Computed values

formula  case  functional  remark  result
gas-phase reaction Sn(SiH3)Cl3 → Sn(SiH3)Cl2 + Cl  -  PBE0-D3(BJ)  -  bond dissociation enthalpy at 298 K 356.0 kJ/mol; reaction entropy at 298 K and 1 bar 148 J/(mol K)
dehydrated surface of amorphous SiO2 bearing strained, exposed Si centers and 1.4 free OH groups per square nanometer  tricarbonyl(trimethylenemethane)ruthenium adsorbed, 1.45 nm² surface unit cell  optB88-vdW//r²SCAN+rVV10  not checked against measurements; one patch of a glass that a learned potential made; the slab has a lower form  molecular adsorption energy (negative if bound) -0.89 eV